Calculations on the I1-type BSF on (0001) in beryllium oxide (BeO) in P6<sub>3</sub>mc with LDA on r2SCAN geometries (remark: not checked against measurements) yield a planar fault energy of 31.0 mJ/m².
Calculations on V<sub>La</sub> in hexagonal lanthanum oxide in P-3m1 (charge 0, spin 1/2, about C1 symmetry, nucleus: La with 8 O at 2.32 to 2.91 Å, 2.84 Å from the atom with the most spin) with PBEsol on HSE06 geometries (remark: a lower, rearranged state exists; the state is in doubt; the isotropic part lacks core polarization) yield a ¹³⁹La Fermi contact hyperfine coupling of -11.2 MHz and an anisotropic ¹³⁹La hyperfine coupling constant b (A∥ = a + 2b) of -1.26 MHz.
Calculations on an As dangling bond, one As, one Ga and one In backbond, near the Al<sub>2</sub>O<sub>3</sub>/In<sub>0.5</sub>Ga<sub>0.5</sub>As(001) interface with As-terminated In<sub>0.5</sub>Ga<sub>0.5</sub>As (site in In<sub>0.5</sub>Ga<sub>0.5</sub>As, distance to interface 2 = 1.3 Å, lower (001) face with As termination, next to Al<sub>2</sub>O<sub>3</sub>) with HSE06 hybrid DFT (remark: one site in one model; a metastable level; the defect moves or rebonds away from this site; this method failed its lab check on Si and SiC) yield a +1/0 CTL relative to the In<sub>0.5</sub>Ga<sub>0.5</sub>As VBM of 0.00 eV.
With r2SCAN meta-GGA, we obtain for KAu<sub>3</sub>Sn<sub>3</sub> in Pmmn (structure optimized with r2SCAN, axes chosen so that c > b > a) a Sharvin conductance per unit area through the (111) plane of 0.379 ×10¹⁵ S/m².
Calculations on the band of the bend of GeH bonded to Ge and two Si (2 modes per cell) at the reacting site after the step SiH4(g) → SiH3* + H* (at two bonded surface atoms (bare Ge and bare Ge)) on otherwise H-terminated Si(110) (in-plane cell area of 1.3 nm²) with rev-vdW-DF2 (remark: the product may have lower forms) yield a harmonic band position averaged over modes with intensities as weights of 556 cm^-1.
With B2GP-PLYP-D3(BJ)//ωB97X-D3(BJ), we obtain for the gas-phase dissociative ionization e⁻ + CuCl(PMe3) → CuCl⁺ + PMe3 + 2 e⁻ (remark: not checked against measurements) a thermochemical threshold at 0 K of 12.57 eV.
Calculations on a free-standing (101) slab of polar orthorhombic (Pca21) Hf<sub>0.5</sub>Zr<sub>0.5</sub>O<sub>2</sub> with 12 cation layers (polar axis along c, alternating Hf and Zr planes, 1 OH⁻ adsorbed on the positive surface and 1 H⁺ on the negative surface per 37 Å² cell) with one-shot HSE06 on r2SCAN+rVV10 orbitals and geometries (remark: not checked against measurements; sensitive to the arrangement of H) yield an ionisation energy change ΔIE from the bare film (bulk band-edge reference, two-face average) of -0.54 eV.
Calculations on scandium-doped wurtzite GaN (16.7% of cation sites) (single-domain (0001) epitaxial film, -2% biaxial strain, alloy modeled by one Ga<sub>40</sub>Sc<sub>8</sub>N<sub>48</sub> SQS) with r2SCAN+rVV10 (remark: not checked against measurements) yield an e33 piezoelectric coefficient of 0.77 C m⁻², an e31 piezoelectric coefficient of -0.62 C m⁻², an e15 piezoelectric coefficient of -0.42 C m⁻² and an effective piezoelectric stress coefficient e<sub>31</sub>,f of a clamped film of -0.89 C m⁻².
With r2SCAN meta-GGA, we obtain for an O atom (bonded to 1 In and 3 Zn; 2.73 Å from the defect) at interstitial H (charge -1; as a hydroxyl; nearest metals Zn at 2.4 Å, Zn at 2.5 Å, Zn at 2.5 Å, Zn at 2.6 Å and Zn at 2.7 Å) in amorphous ternary oxide containing indium and zinc in a mole ratio of 1 to 5 (remark: such values missed their lab check; a learned potential made the glass; metals trap two of the electrons, and in HSE06 such forms are almost never as stable as charge +1; includes a lasting rearrangement of the glass) a ¹⁷O C_Q of -1.33 MHz and an electric field gradient asymmetry parameter of 0.52.
With ωB97X-D3(BJ), we obtain for gaseous HfF(NH3) (name: amminefluorohafnium) a q<sub>Hirshfeld</sub>(Hf) of 0.07 e, a q<sub>Hirshfeld</sub>(F) of -0.30 e, a stockholder (Hirshfeld) charge on the ammine group of 0.24 e, an unpaired spin population on hafnium from Hirshfeld analysis of 1.00, an unpaired spin population on fluorine from Hirshfeld analysis of 0.00 and a NH3 Hirshfeld spin population of 0.00.
Calculations on the Si<sub>Ga</sub>–Li<sub>Zn</sub> pair in IGZO (InGaZnO<sub>4</sub>) in P2/m (Ga and Zn ordered in rows, charge 0, atom: Si with 4 O at 1.64 to 1.68 Å, part of the defect) with HSE06 ΔSCF on r2SCAN geometries (remark: such values missed their lab check; the frozen core may make Si's shifts 10 to 20% too large) yield a Si 2p core-level binding energy shift relative to substitutional Si on the Ga site in charge state +1 of -0.42 eV.
With optB88-vdW//rev-vdW-DF2, we obtain for the reaction Ti(NH3)CpCl2* → TiCpCl2* + NH3* on N/Ti-terminated TiN(100) (remark: the same calculation in rev-vdW-DF2 missed its lab check) a transition-state energy relative to the adsorbed reactant of 0.05 eV.
With CCSD(T)//ωB97X-D3(BJ), we obtain for the gas-phase ion-pair formation e⁻ + AsH2(OiPr) → AsH2⁻ + OiPr⁺ (rearranged) + e⁻ (remark: not checked against measurements) a thermochemical threshold at 0 K of 7.36 eV.
Calculations on an O atom (bonded to 1 In and 3 Zn; 2.61 Å from the defect) at interstitial H (charge -1; as a hydroxyl; nearest metals Zn at 2.2 Å, Zn at 2.4 Å, Zn at 2.4 Å, Ga at 2.6 Å and In at 2.9 Å) in amorphous In-Ga-Zn oxide (In:Ga:Zn = 1:1:4) with r2SCAN meta-GGA (remark: not checked against measurements; a learned potential made the glass; it may ionize in a larger cell; metals trap two of the electrons, and in HSE06 such forms are almost never as stable as charge +1; without the cell's charged background, about 0.2 eV higher per unit of positive charge; with the core hole its sign may differ) yield an O 1s binding energy shift in the initial-state approximation, relative to the O mean in the pristine film of -0.26 eV and an initial-state O 1s core-level shift (CLS) from the same atom's binding energy in the pristine structure of -0.01 eV.
With harmonic transition-state theory on optB88-vdW//rev-vdW-DF2, we obtain for the reaction CH3C(CH2)(CH3)N* → CH3C(CH3)N* + CH2* on Al-terminated Al3Ta(110) (remark: the same calculation in rev-vdW-DF2 missed its lab check on barriers) a log10 k<sub>f</sub>(200 °C) in s⁻¹ of 3.8, a log10 k<sub>f</sub>(300 °C) in s⁻¹ of 5.5, a log10 k<sub>f</sub>(400 °C) in s⁻¹ of 6.7 and a log10 k<sub>b</sub> (s⁻¹ per site, unit coverages) at 300 °C of 3.3.
Calculations on the etch step (*O)3Si(CH3) + HF(g) + H2O(g) → (*O)2SiF(CH3) + *OH + H2O(g) (HF breaking the Si-O back bond, with H2O as the proton's relay) on non-crystalline SiO<sub>2</sub> carrying 4.1 Si-CH<sub>3</sub> moieties per nm² (reaction site: Si, initial bonds to O: 1.62, 1.64 and 1.67 Å, to C: 1.85 Å, bond broken: 1.62 Å, cell area: 1.45 nm²) with HSE06-D3(BJ)//r2SCAN+rVV10 (remark: not checked against measurements; one patch of a glass that a learned potential made; one site of one small amorphous model) yield an energy of co-adsorption of both molecules prior to reaction (exothermic negative) of -1.04 eV and a net energy change from separated reactants to separated products at the best site located of -2.07 eV.